DFT results

Task: estimate the one-shot HSE06 on r2SCAN+rVV10 orbitals and geometries result for a free-standing TiO2(110) thin film (rutile, P42/mnm, 6 cation layers) (unpassivated slab, 2×1 in-plane supercell, 1 Mg in place of Ti and 1 missing O per 38 Å², dopants in the second cation plane) (remark: not checked against measurements; the k-mesh can miss a band edge).
Answer: IP (surface near the dopants) 7.52 eV and VBM depth below the far-side vacuum level 8.28 eV

Task: estimate the r2SCAN+rVV10 result for a slab model of the monoclinic ZrO2 (-111) surface (P21/c, free-standing, 6 cation layers) (bare, doped with 1 N for O and 1 F for O per 44 Å² cell, dopants in the middle layers) (remark: not checked against measurements; the k-mesh can miss a band edge).
Answer: ionization energy (IE) on the side with the higher vacuum energy 6.84 eV, ionisation energy I measured to the lower of the slab's two vacuum levels 6.73 eV, χ (face with higher E_vac) 3.02 eV, electron affinity χ at the face with the lower vacuum level 2.90 eV and theoretical band gap Eg (counting any surface states) 3.82 eV